Simulation summary

Q: What does vdW-DF3-opt2 give for W3P2N (R32) (remark: doubtful: it includes the strain energy of another functional's geometry)?
A: The ΔE_mix vs. P-6m2 WN and P-6m2 WP is 228.8 meV per atom.